{"formula": "AgZn3", "sg": "P-4m2", "case": "(211) surface", "xc": "r2SCAN", "surface energy per unit area [J/m2]": 0.9}
{"formula": "Li4RuBe12Al12", "sg": "I-43m", "xc": "r2SCAN", "rms Fermi velocity [10⁵ m/s]": 5.15, "Drude plasma frequency for E ∥ a [eV]": 4.05, "plasma frequency along the b axis [eV]": 4.05, "c-axis plasma frequency [eV]": 4.05}
{"formula": "InAl2BiSb2", "sg": "P3m1", "xc": "r2SCAN+rVV10", "modulus of elasticity in shear [GPa]": 26, "elastic modulus [GPa]": 66}
{"formula": "Hf4GaC2", "sg": "Cmcm", "xc": "r2SCAN", "total magnetic moment per atom [μ_B/atom]": 0.0}